DFT results

r²SCAN run on Sc4Ru5Ga (P4/mmm) finished: distance between the nearest ruthenium and gallium atoms = 2.63 Å, distance between the nearest scandium and ruthenium atoms = 2.76 Å
r²SCAN run on CeGdS3 (Pnma) finished: mean atomic volume = 23.3 Å³ per atom
r2SCAN+SOC run on K2B4O5(OH)4·H2O (P-1) finished: VB spin splitting = 0.00 meV, coefficient α of the SOC-induced valence-band spin splitting = 0.00 eV Å, SOC-induced conduction-band spin splitting = 0.00 meV, spin-splitting parameter α of the conduction band = 0.00 eV Å
r²SCAN run on CaCo2AsP (I4mm) finished: reflectivity at 450 nm = 36 %, reflectivity at 550 nm = 46 %, reflectivity at 633 nm = 50 %, reflectivity at 650 nm = 50 %